formula & space group & case & functional & remark & result \\
\hline
CoC$_2$N$_2$S$_2$ & - & 2D sheet, +6% uniaxial strain in its plane, at right angles to a shortest lattice vector, other dimensions held & DFT-PBEsol & - & theoretical energy band gap 0.00 eV \\
Pd$_4$ZnPb & P-6m2 & - & DFT-PBE & - & density of states within about 0.2 eV of the Fermi energy 0.396 states/eV per atom \\
MgZnSe$_2$ & Cmmm & - & PBE+D3 & doubtful & frequency of the lowest Γ-point optical mode (negative values denote imaginary frequencies) 36.10 cm⁻¹ \\
NiAs-type CrTe & P6$_3$/mmc & +1.8% shear strain between [1-100] and [0001] & DFT-PBE & - & ⟨d$_{NN}$⟩ 2.826 Å; minimum first-shell distance around Te 2.823 Å; longest center-to-vertex distance in the Te coordination polyhedron 2.870 Å \\
Zn$_2$SSe & Pmn2$_1$ & -0.8% biaxial strain in the (010) plane & PET-OMAD-S (machine-learned potential) & - & atomic volume 20.5 Å^3/atom \\
WMo$_3$Te$_8$ & Imm2 & -0.5% uniaxial strain along [001] & rev-vdW-DF2 & - & elastic strain energy 0.254 meV/atom; longitudinal stress in uniaxial tension (+) or compression (−) -0.594 GPa \\
GeSb$_2$Se$_2$Te$_2$ & R-3m & -1.5% biaxial strain in the (0001) plane & PET-OMat-S (machine-learned potential) & - & atomic volume 27.0 Å^3/atom \\
WMoRu$_2$Co$_4$ & Amm2 & +2% biaxial strain in the (001) plane & WC & - & density of states within about 0.2 eV of the Fermi energy 0.847 states/eV per atom \\
SiGeO4 & Cmmm & +3% uniaxial strain along [001] & DFT (LDA) & - & theoretical minimum direct band gap 2.318 eV \\
Pb$_2$CuCdO$_4$ & P4/mmm & - & MACE-MPA-0 (machine-learned potential) & - & atomic volume 17.0 Å^3/atom \\
Li$_2$TaNbO$_6$ & C2 & -1% biaxial strain in the (100) plane & SevenNet-l3i5 (machine-learned potential) & - & atomic volume 12.4 Å^3/atom \\
ZnAl$_2$O$_4$ spinel & Fd-3m & -1.5% biaxial strain in the (001) plane & DFT-PBE & - & electron effective mass m* 0.34 m_e \\
ZnMnS$_2$ & R3m & - & DFT (LDA) & not the ground state & largest on-site spin moment 4.102 μB \\
Ca$_2$In$_2$O$_5$ & Ima2 & -1% biaxial strain in the (001) plane & DFT-PBE & - & lattice constant a 15.08 Å; b 5.873 Å; cell length c 5.864 Å; ρ 4.986 g/cc; ⟨d$_{NN}$⟩ 2.137 Å; minimum first-shell distance around In 2.048 Å \\
WIrO$_6$ & P4/mmm & - & DFT (LDA) & - & theoretical energy band gap 0.00 eV \\
Rb$_2$LiRhCl$_6$ & P-3m1 & - & DFT-PBEsol & - & E$_{form}$ -1.52 eV/atom \\